Calculated properties

When lead(II) titanate (#38) (at the lattice parameters of BaTiO3) is calculated with GLLB-SC, the hole mass (harmonic mean over directions) is 0.616 m_e.

We ran SevenNet-0+D3(BJ) (machine-learned potential) on In2Ga3AlN6 (P3m1) and found that its elastic constant C44 is 63.37 GPa, its Poisson's ratio (Hill average) is 0.311, its Vickers hardness (empirical estimate) is 11.04 GPa, its longitudinal speed of sound in a polycrystal is 6.658 km/s, its transverse speed of sound in a polycrystal is 3.488 km/s and its elastic Debye temperature is 498.3 K.